compound  system  theory  remark  aa component of the electronic dielectric tensor  high-frequency relative permittivity ε_∞ in the b direction  high-frequency dielectric constant along c
anatase TiO2 with 1 Nd for Ti and 1 interstitial H in 16 formula units  lowest arrangement found, stress-free, space group Pm, the ideal anatase cell's axes a ≤ b  DFT-LDA  the same calculation in PBEsol on the r2SCAN+rVV10 structure missed its lab check  6.56  6.36  5.89
superlattice of alternating (001) layers of perovskite SrTiO3 and CaTiO3  period of 3 and 1 cation planes, no applied stress, Pmc21, pseudocubic lattice vectors with a ≤ b  DFT-LDA  the same calculation in PBEsol on the r2SCAN+rVV10 structure missed its lab check  6.19  6.19  6.25
CaTiO3 perovskite, 1 Ca replaced by K and 1 Ti replaced by Ta, 8 formula units  one special quasirandom structure, stress-free, space group P1, pseudo-cubic axes ordered a ≤ b ≤ c  DFT (PBEsol)  the same calculation in PBEsol on the r2SCAN+rVV10 structure missed its lab check  6.07  5.96  5.98
Sr-site-substituted SrTiO3 in the perovskite structure (4 Pb per 8 f.u.)  1 SQS cell, unstressed, sp. gr. P42mc, a_pc ≤ b_pc ≤ c_pc  DFT-LDA  the same calculation in PBEsol on the r2SCAN+rVV10 structure missed its lab check  6.93  6.93  6.56
perovskite SrTiO3 with 4 Ca for Sr in 8 formula units  one quasi-random cell, (111) film at +2% biaxial strain, space group P1, pseudocubic axes a ≤ b ≤ c  PBEsol on r2SCAN+rVV10 geometries  this method missed its lab check  5.99  5.85  5.41
perovskite NaTaO3  (110) film at -2% biaxial strain, space group Pnma, pseudocubic axes a ≤ b  PBEsol on r2SCAN+rVV10 geometries  this method missed its lab check  5.28  5.28  5.24
anatase TiO2 with 1 La for Ti and 1 Cl for O in 16 formula units  lowest arrangement found, stress-free, space group P1, the ideal anatase cell's axes a ≤ b  PBEsol on r2SCAN+rVV10 geometries  this method missed its lab check  6.08  5.88  5.56
cell of 16 MgO formula units in the NaCl structure with 2 Zn substituting for Mg  one quasi-random cell, stress-free, space group Fmmm, pseudocubic axes a ≤ b ≤ c  DFT (PBEsol)  the same calculation in PBEsol on the r2SCAN+rVV10 structure missed its lab check  3.38  3.38  3.38
superlattice of alternating (110) layers of perovskite SrTiO3 and SrSnO3  P21 structure at zero stress, 1 + 1 cation planes per period, a ≤ b (pseudocubic)  PBEsol on r2SCAN+rVV10 geometries  this method missed its lab check  4.90  4.92  4.80
a (111) superlattice of perovskite BaTiO3 and BaZrO3  2 and 2 cation planes in turn, stress-free, space group Cm, pseudocubic axes a ≤ b ≤ c  PBEsol on r2SCAN+rVV10 geometries  this method missed its lab check  5.64  5.64  5.58
Ruddlesden–Popper (RP) compound Ca4Hf3O10  film with +2% equibiaxial strain in the (001) plane, P21/c symmetry, Ruddlesden-Popper prototype cell axes, a ≤ b  DFT (PBEsol)  the same calculation in PBEsol on the r2SCAN+rVV10 structure missed its lab check; the Ruddlesden-Popper cell can't hold tilts that may lower it  4.27  4.27  4.18
rutile TiO2 with 2 In_Ti and 1 V_O per 24-f.u. cell  lowest in energy of the arrangements tried, relaxed to σ_ij = 0, P1 space group, indexed on the ideal rutile cell with a ≤ b  PBEsol on r2SCAN+rVV10 geometries  this method missed its lab check; the rutile cell can't hold a distortion that may lower it  6.64  6.60  7.82